* Hg2 Pb1 S4 Zn1 [I4̄2m, tetragonal]: PBEsol elastic constant C33 55.60 GPa, elastic constant C44 11.83 GPa, largest normal-mode wavenumber at the simulation cell's Brillouin-zone center 296.3 cm⁻¹, PbHg₃S₄–PbZn₃S₄ mixing energy (I4̄2m endmembers as reference) -10.05 meV/atom, Voigt-Reuss-Hill Poisson ratio ν_VRH 0.432, longitudinal wave speed cL in a polycrystal 3.187 km/s
* Cs2 F4 Zn1 [I4/mmm, tetragonal]: HSE06 elastic constant C33 39.96 GPa, elastic constant C44 9.39 GPa, Voigt-Reuss-Hill Poisson ratio ν_VRH 0.294, longitudinal wave speed cL in a polycrystal 3.102 km/s, aggregate shear-wave velocity VS 1.676 km/s, Debye temperature ΘD from the average sound velocity 207.3 K